With r²SCAN, we obtain for Fe3PdSb8 (space group P2/m) an elastic constant (C46) of -5.2 GPa.
With r²SCAN+rVV10, we obtain for CsPaSe3 (space group Pm-3m) an elastic constant (C11) of 137 GPa, an elastic constant (C12) of 20.1 GPa and an elastic constant (C44) of 19.0 GPa.
Calculations on La4As2TeSe (space group P2/m) with r²SCAN+rVV10 yield an elastic constant (C46) of 23.6 GPa.
Calculations on Ba4TeSe3 (space group I4/mmm) with r²SCAN+rVV10 yield an elastic constant (C11) of 89.8 GPa, an elastic constant (C12) of 11.7 GPa, an elastic constant (C13) of 12.1 GPa, an elastic constant (C33) of 91.4 GPa, an elastic constant (C44) of 14.8 GPa and an elastic constant (C66) of 14.6 GPa.